crystal; symmetry; method; remark; reciprocal of the direction-averaged inverse hole effective mass [m0]
Cs2 I2 K2 O1; I4/mmm; MS-B86bl; doubtful; 4.930
MgPb3SnTe5; R3m; DFT-r2SCAN; -; 0.130
KMg2Cd2P3; R-3m; DFT (LDA); -; 0.139
CdGaAsS; R3m; DFT (LDA); -; 0.070
C5 Si4 Ti1; Imm2; GFN1-xTB (tight binding); doubtful; 1.470
cadmium mercury zinc sulfide CdHgZn6S8; P3m1; AK13; -; 0.852
In1 La1 S1 Se1; Pm; r2SCAN+D3(BJ); -; 0.431
As1 Cs1 K2 O4; I-42m; AM05; doubtful; 3.593